Relaxed structures from a DFT study of Nb (Im-3m); in shear on (110) along [001]

They can include metastable forms, forms that only their symmetry keeps from distorting, and reference structures, such as a clean host or a free molecule. Many lattices were held, and may come from another functional.

The crystal (Nb), relaxed in r2SCAN with its shear strain held at 1.4% and its other strains free:
{"group": "C2/m", "cell": {"a": 3.303, "b": 4.681, "c": 2.838, "beta": 124.77}, "sites": [["Nb", "2a", 0, 0, 0]]}

The crystal (Nb), relaxed in r2SCAN with its shear strain held at 3.5% and its other strains free:
{"group": "C2/m", "cell": {"a": 3.303, "b": 4.722, "c": 2.794, "beta": 124.18}, "sites": [["Nb", "2a", 0, 0, 0]]}

The crystal (Nb), relaxed in r2SCAN with its shear strain held at 7% and its other strains free:
{"group": "C2/m", "cell": {"a": 3.301, "b": 4.737, "c": 2.745, "beta": 122.79}, "sites": [["Nb", "2a", 0, 0, 0]]}

The crystal (Nb), relaxed in r2SCAN with its shear strain held at 2.45% and its other strains free:
{"group": "C2/m", "cell": {"a": 3.303, "b": 4.697, "c": 2.818, "beta": 124.45}, "sites": [["Nb", "2a", 0, 0, 0]]}

The crystal (Nb), relaxed in r2SCAN with its shear strain held at 2.98% and its other strains free:
{"group": "C2/m", "cell": {"a": 3.303, "b": 4.71, "c": 2.806, "beta": 124.32}, "sites": [["Nb", "2a", 0, 0, 0]]}

The crystal (Nb), relaxed in r2SCAN with its shear strain held at 10.5% and its other strains free:
{"group": "C2/m", "cell": {"a": 3.298, "b": 4.725, "c": 2.711, "beta": 121.19}, "sites": [["Nb", "2a", 0, 0, 0]]}

The crystal (Nb), relaxed in r2SCAN with its shear strain held at 14% and its other strains free:
{"group": "C2/m", "cell": {"a": 3.302, "b": 4.689, "c": 2.687, "beta": 119.52}, "sites": [["Nb", "2a", 0, 0, 0]]}

The crystal (Nb), relaxed in r2SCAN with its shear strain held at 17.5% and its other strains free:
{"group": "C2/m", "cell": {"a": 3.312, "b": 4.647, "c": 2.666, "beta": 117.89}, "sites": [["Nb", "2a", 0, 0, 0]]}

The crystal (Nb), relaxed in r2SCAN with its shear strain held at 21% and its other strains free:
{"group": "C2/m", "cell": {"a": 3.311, "b": 4.647, "c": 2.638, "beta": 116.21}, "sites": [["Nb", "2a", 0, 0, 0]]}

The crystal (Nb), relaxed in r2SCAN with its shear strain held at 24.5% and its other strains free:
{"group": "C2/m", "cell": {"a": 3.303, "b": 4.649, "c": 2.616, "beta": 114.37}, "sites": [["Nb", "2a", 0, 0, 0]]}

The crystal (Nb), relaxed in r2SCAN with its shear strain held at 28% and its other strains free:
{"group": "C2/m", "cell": {"a": 3.284, "b": 4.651, "c": 2.603, "beta": 112.3}, "sites": [["Nb", "2a", 0, 0, 0]]}

The crystal (Nb), relaxed in r2SCAN with its shear strain held at 31.5% and its other strains free:
{"group": "C2/m", "cell": {"a": 3.255, "b": 4.657, "c": 2.597, "beta": 110.08}, "sites": [["Nb", "2a", 0, 0, 0]]}

The crystal (Nb), relaxed in r2SCAN with its shear strain held at 35% and its other strains free:
{"group": "C2/m", "cell": {"a": 3.212, "b": 4.666, "c": 2.603, "beta": 107.64}, "sites": [["Nb", "2a", 0, 0, 0]]}

The crystal (Nb), relaxed in r2SCAN with its shear strain held at 42% and its other strains free:
{"group": "C2/m", "cell": {"a": 3.111, "b": 4.673, "c": 2.652, "beta": 102.51}, "sites": [["Nb", "2a", 0, 0, 0]]}

The crystal (Nb), relaxed in r2SCAN with its shear strain held at 40.25% and its other strains free:
{"group": "C2/m", "cell": {"a": 3.135, "b": 4.672, "c": 2.637, "beta": 103.76}, "sites": [["Nb", "2a", 0, 0, 0]]}

The crystal (Nb), relaxed in r2SCAN with its shear strain held at 38.5% and its other strains free:
{"group": "C2/m", "cell": {"a": 3.16, "b": 4.671, "c": 2.624, "beta": 105.04}, "sites": [["Nb", "2a", 0, 0, 0]]}

The crystal (Nb), relaxed in PBEsol with its shear strain held at 1.4% and its other strains free:
{"group": "C2/m", "cell": {"a": 3.272, "b": 4.628, "c": 2.815, "beta": 124.73}, "sites": [["Nb", "2a", 0, 0, 0]]}

The crystal (Nb), relaxed in PBEsol with its shear strain held at 3.5% and its other strains free:
{"group": "C2/m", "cell": {"a": 3.271, "b": 4.648, "c": 2.78, "beta": 124.0}, "sites": [["Nb", "2a", 0, 0, 0]]}

The crystal (Nb), relaxed in PBEsol with its shear strain held at 7% and its other strains free:
{"group": "C2/m", "cell": {"a": 3.268, "b": 4.658, "c": 2.734, "beta": 122.58}, "sites": [["Nb", "2a", 0, 0, 0]]}

The crystal (Nb), relaxed in PBEsol with its shear strain held at 2.45% and its other strains free:
{"group": "C2/m", "cell": {"a": 3.272, "b": 4.637, "c": 2.798, "beta": 124.37}, "sites": [["Nb", "2a", 0, 0, 0]]}

The crystal (Nb), relaxed in PBEsol with its shear strain held at 2.98% and its other strains free:
{"group": "C2/m", "cell": {"a": 3.272, "b": 4.642, "c": 2.789, "beta": 124.18}, "sites": [["Nb", "2a", 0, 0, 0]]}

The crystal (Nb), relaxed in PBEsol with its shear strain held at 10.5% and its other strains free:
{"group": "C2/m", "cell": {"a": 3.266, "b": 4.633, "c": 2.704, "beta": 120.94}, "sites": [["Nb", "2a", 0, 0, 0]]}

The crystal (Nb), relaxed in PBEsol with its shear strain held at 14% and its other strains free:
{"group": "C2/m", "cell": {"a": 3.275, "b": 4.592, "c": 2.681, "beta": 119.34}, "sites": [["Nb", "2a", 0, 0, 0]]}

The crystal (Nb), relaxed in PBEsol with its shear strain held at 17.5% and its other strains free:
{"group": "C2/m", "cell": {"a": 3.278, "b": 4.588, "c": 2.65, "beta": 117.75}, "sites": [["Nb", "2a", 0, 0, 0]]}

The crystal (Nb), relaxed in PBEsol with its shear strain held at 21% and its other strains free:
{"group": "C2/m", "cell": {"a": 3.273, "b": 4.589, "c": 2.624, "beta": 116.02}, "sites": [["Nb", "2a", 0, 0, 0]]}

The crystal (Nb), relaxed in PBEsol with its shear strain held at 24.5% and its other strains free:
{"group": "C2/m", "cell": {"a": 3.262, "b": 4.588, "c": 2.605, "beta": 114.11}, "sites": [["Nb", "2a", 0, 0, 0]]}

The crystal (Nb), relaxed in PBEsol with its shear strain held at 28% and its other strains free:
{"group": "C2/m", "cell": {"a": 3.24, "b": 4.592, "c": 2.593, "beta": 112.02}, "sites": [["Nb", "2a", 0, 0, 0]]}

The crystal (Nb), relaxed in PBEsol with its shear strain held at 31.5% and its other strains free:
{"group": "C2/m", "cell": {"a": 3.207, "b": 4.601, "c": 2.59, "beta": 109.74}, "sites": [["Nb", "2a", 0, 0, 0]]}

The crystal (Nb), relaxed in PBEsol with its shear strain held at 35% and its other strains free:
{"group": "C2/m", "cell": {"a": 3.168, "b": 4.607, "c": 2.596, "beta": 107.35}, "sites": [["Nb", "2a", 0, 0, 0]]}

The crystal (Nb), relaxed in PBEsol with its shear strain held at 42% and its other strains free:
{"group": "C2/m", "cell": {"a": 3.079, "b": 4.622, "c": 2.633, "beta": 102.45}, "sites": [["Nb", "2a", 0, 0, 0]]}

The crystal (Nb), relaxed in PBEsol with its shear strain held at 38.5% and its other strains free:
{"group": "C2/m", "cell": {"a": 3.123, "b": 4.615, "c": 2.611, "beta": 104.88}, "sites": [["Nb", "2a", 0, 0, 0]]}

The crystal (Nb), relaxed in RPBE with its shear strain held at 1.4% and its other strains free:
{"group": "C2/m", "cell": {"a": 3.329, "b": 4.71, "c": 2.863, "beta": 124.73}, "sites": [["Nb", "2a", 0, 0, 0]]}

The crystal (Nb), relaxed in RPBE with its shear strain held at 3.5% and its other strains free:
{"group": "C2/m", "cell": {"a": 3.328, "b": 4.735, "c": 2.826, "beta": 124.03}, "sites": [["Nb", "2a", 0, 0, 0]]}

The crystal (Nb), relaxed in RPBE with its shear strain held at 7% and its other strains free:
{"group": "C2/m", "cell": {"a": 3.324, "b": 4.752, "c": 2.777, "beta": 122.64}, "sites": [["Nb", "2a", 0, 0, 0]]}

The crystal (Nb), relaxed in RPBE with its shear strain held at 10.5% and its other strains free:
{"group": "C2/m", "cell": {"a": 3.321, "b": 4.738, "c": 2.742, "beta": 121.02}, "sites": [["Nb", "2a", 0, 0, 0]]}

The crystal (Nb), relaxed in RPBE with its shear strain held at 14% and its other strains free:
{"group": "C2/m", "cell": {"a": 3.328, "b": 4.698, "c": 2.719, "beta": 119.39}, "sites": [["Nb", "2a", 0, 0, 0]]}

The crystal (Nb), relaxed in RPBE with its shear strain held at 17.5% and its other strains free:
{"group": "C2/m", "cell": {"a": 3.333, "b": 4.679, "c": 2.693, "beta": 117.77}, "sites": [["Nb", "2a", 0, 0, 0]]}

The crystal (Nb), relaxed in RPBE with its shear strain held at 21% and its other strains free:
{"group": "C2/m", "cell": {"a": 3.33, "b": 4.678, "c": 2.666, "beta": 116.04}, "sites": [["Nb", "2a", 0, 0, 0]]}

The crystal (Nb), relaxed in RPBE with its shear strain held at 24.5% and its other strains free:
{"group": "C2/m", "cell": {"a": 3.317, "b": 4.68, "c": 2.647, "beta": 114.13}, "sites": [["Nb", "2a", 0, 0, 0]]}

The crystal (Nb), relaxed in RPBE with its shear strain held at 28% and its other strains free:
{"group": "C2/m", "cell": {"a": 3.298, "b": 4.685, "c": 2.634, "beta": 112.08}, "sites": [["Nb", "2a", 0, 0, 0]]}

The crystal (Nb), relaxed in RPBE with its shear strain held at 31.5% and its other strains free:
{"group": "C2/m", "cell": {"a": 3.264, "b": 4.692, "c": 2.632, "beta": 109.78}, "sites": [["Nb", "2a", 0, 0, 0]]}

The crystal (Nb), relaxed in RPBE with its shear strain held at 35% and its other strains free:
{"group": "C2/m", "cell": {"a": 3.221, "b": 4.7, "c": 2.639, "beta": 107.34}, "sites": [["Nb", "2a", 0, 0, 0]]}

The crystal (Nb), relaxed in RPBE with its shear strain held at 42% and its other strains free:
{"group": "C2/m", "cell": {"a": 3.129, "b": 4.711, "c": 2.683, "beta": 102.4}, "sites": [["Nb", "2a", 0, 0, 0]]}

The crystal (Nb), relaxed in RPBE with its shear strain held at 40.25% and its other strains free:
{"group": "C2/m", "cell": {"a": 3.147, "b": 4.708, "c": 2.673, "beta": 103.55}, "sites": [["Nb", "2a", 0, 0, 0]]}

The crystal (Nb), relaxed in RPBE with its shear strain held at 38.5% and its other strains free:
{"group": "C2/m", "cell": {"a": 3.173, "b": 4.705, "c": 2.659, "beta": 104.83}, "sites": [["Nb", "2a", 0, 0, 0]]}
